crystal; symmetry; case; method; remark; result
PdNiAg2; Pmmm; +1.6% biaxial strain in the (010) plane, other dimensions held; GGA-PBEsol; -; "DOS near EF (about ±0.2 eV) 1.024 states/eV per atom; spin polarization around the Fermi energy -60.50 %; maximum local spin moment 0.464 Bohr magnetons; strain energy Es 7.161 meV/atom; mean in-plane stress (negative in compression) 4.597 GPa"
indium bismuthide; P4/nmm; ε_biax = +1.5% in the (001) plane; optB88-vdW; -; DOS near EF (about ±0.2 eV) 0.317 states/eV per atom
ScTaMo2; P2/m; +2% biaxial (001) strain at constant perpendicular cell length; LDA; -; "DOS near EF (about ±0.2 eV) 1.049 states/eV per atom; mean Fermi speed 3.866 10⁵ m/s"
CaGe; Cmcm; -; r²SCAN; -; "DOS near EF (about ±0.2 eV) 0.367 states/eV per atom; mean Fermi speed 4.411 10⁵ m/s"
Co3Pt2Cu3; P4mm; -; GGA-PBE; -; "DOS near EF (about ±0.2 eV) 0.867 states/eV per atom; spin polarization around the Fermi energy -53.80 %; maximum local spin moment 1.774 Bohr magnetons"
Pd3Cu3Sb2; Pmm2; -; revPBE; -; DOS near EF (about ±0.2 eV) 0.383 states/eV per atom
K2PdPbO4; I-4m2; lattice fixed to that of Ag2PdPbO4; GGA-PBE; -; DOS near EF (about ±0.2 eV) 0.305 states/eV per atom
Ni3Zn3GaPb; Amm2; -; GGA-PBEsol; -; DOS near EF (about ±0.2 eV) 0.487 states/eV per atom
InBSb2; R3m; at 1 GPa; GGA-PBEsol; -; "DOS near EF (about ±0.2 eV) 0.233 states/eV per atom; mean Fermi speed 4.935 10⁵ m/s"
VTaCSi; R3m; +2.4% biaxial strain in the (0001) plane, other dimensions held; GGA-PBE; -; "DOS near EF (about ±0.2 eV) 0.889 states/eV per atom; mean Fermi speed 3.508 10⁵ m/s; strain energy Es 16.91 meV/atom; mean in-plane stress (negative in compression) 8.707 GPa"
InB2N2Sb; P3m1; 6 GPa; rev-vdW-DF2; -; DOS near EF (about ±0.2 eV) 0.129 states/eV per atom
BaCd3O4; Pm-3m; -; GGA-PBEsol; -; DOS near EF (about ±0.2 eV) 0.149 states/eV per atom
WMoN2; Imm2; uniaxial strain ε = -1% along [100]; GGA-PBE; -; "DOS near EF (about ±0.2 eV) 0.533 states/eV per atom; mean Fermi speed 5.789 10⁵ m/s; strain energy Es 1.813 meV/atom; σ_uniaxial (tensile > 0) -5.394 GPa"
SnSi3C2Ge2; Pmm2; -; PW91; -; DOS near EF (about ±0.2 eV) 0.228 states/eV per atom
W2GeSi3; Amm2; -0.75% biaxial strain in the (001) plane; GGA-PBEsol; doubtful; DOS near EF (about ±0.2 eV) 0.120 states/eV per atom
Ti4WC5; R-3m; +2% [0001] uniaxial strain, lateral dimensions fixed; rev-vdW-DF2; -; DOS near EF (about ±0.2 eV) 0.232 states/eV per atom